Simulation summary

Crystal, Space group, Theory, na(589 nm), RI at 589 nm (along b), Refractive index along the c axis at 589 nm
ZnPbP14, Pnma, r²SCAN shifted to the HSE06 gap, 3.39, 3.73, 3.63